Simulation summary

Q: What does r2SCAN+rVV10 give for IrO2H in Pmn21?
A: The mass per unit volume is 11.18 g/cc, the ΔE vs. competing phases is 106 meV per atom and the E_coh is 4.76 eV per atom.

Q: What does optB86b-vdW give for Ca2Ti2O5Cl2 in I4/mmm?
A: The mass per unit volume is 3.22 g/cc and the ΔE vs. competing phases is 6 meV per atom.

Q: What does r2SCAN+U give for Mg12Mn2GeO16 in I4/mmm?
A: The mass per unit volume is 3.98 g/cc.

Task: estimate the DFT-r2SCAN result for Na2CdO2 in Pna21.
Answer: mass per unit volume 4.46 g/cc, ΔE vs. competing phases 15 meV per atom and E_coh 3.11 eV per atom

Task: estimate the r2SCAN+rVV10 result for nevskite (BiSe) in P-3m1.
Answer: mass per unit volume 7.96 g/cc, ΔE vs. competing phases 5 meV per atom, E_coh 2.98 eV per atom and N(E_F) 0.06 per eV per atom
In experiments on it, the density is 7.98 g/cm³.

Task: estimate the optB86b-vdW result for CdBi4Se7 in P-3m1.
Answer: mass per unit volume 7.45 g/cc and ΔE vs. competing phases 4 meV per atom

Q: What does r2SCAN+rVV10 give for Rb2Pb(OH)6 in R-3?
A: The mass per unit volume is 4.65 g/cc, the ΔE vs. competing phases is -24 meV per atom and the E_coh is 3.69 eV per atom.

Q: What does r2SCAN+U give for RuNiNa2O6 in P21/c?
A: The mass per unit volume is 4.73 g/cc.